Simulation summary

Within PBEsol, PdPtCl4 in Pc is found to have a ⟨dNN⟩ (Cl site, 2-fold coordination) of 2.296 Å.
InNbP2Cl2 in P2/m was studied in PBE+D3(BJ), where its ⟨dNN⟩ (Cl site, 2-fold coordination) equals 2.513 Å.
Within PBE+D3(BJ), bismuth chloride (BiCl3) in C2/m is found to have a ⟨dNN⟩ (Cl site, 2-fold coordination) of 2.738 Å.